Computed values

gallium niobium selenide (GaNb4Se9) in P3m1, no. 156 | r2SCAN+rVV10 | calculated density 4.62 g/cc | energy relative to competing phases 190 meV/atom | E_coh 4.66 eV per atom | total DOS at the Fermi energy 0.52 per eV per atom
barium niobium tungsten oxide (BaNb2WO6) in Amm2, no. 38, spin-unpolarized | DFT-r2SCAN | calculated density 6.88 g/cc | E_coh 6.71 eV per atom
barium lanthanum sulfide (BaLa3S4) in P6_3/mmc, no. 194 | r2SCAN+rVV10 | calculated density 5.30 g/cc | energy relative to competing phases 26 meV/atom | E_coh 5.84 eV per atom | total DOS at the Fermi energy 0.48 per eV per atom
lanthanum scandium nitride (LaScN2) in R-3m, no. 166 | DFT-r2SCAN | calculated density 5.95 g/cc | E_coh 6.04 eV per atom
Ba2Ni2CuN2 in Cmce | DFT-r2SCAN | calculated density 5.82 g/cc | energy relative to competing phases 46 meV/atom | E_coh 4.28 eV per atom | total DOS at the Fermi energy 0.30 per eV per atom
BaSr4O5 in R-3m | r2SCAN+rVV10 | calculated density 5.36 g/cc | energy relative to competing phases 6 meV/atom | E_coh 5.42 eV per atom
Hf2InN in P63/mmc | DFT-r2SCAN | calculated density 12.05 g/cc | energy relative to competing phases -27 meV/atom | E_coh 6.11 eV per atom | total DOS at the Fermi energy 0.36 per eV per atom
TlAsF6 in R-3, no. 148 | DFT-r2SCAN | calculated density 5.40 g/cc | energy relative to competing phases -174 meV/atom